Computed values

Compound  Case  Functional  Remark  Thermodynamic charge transition level ε(+2/0) referenced to the GaN valence band maximum [eV]
N_O near the SiO₂/GaN polar-face interfaces  6.0 Å into amorphous SiO₂ from interface 2 (N face, (000-1), of GaN), site bonded to 2 Si  r²SCAN  one site in one model; includes a wider rearrangement of the stack; not converged with the cell's size; the same calculation in HSE06 missed its lab check  0.58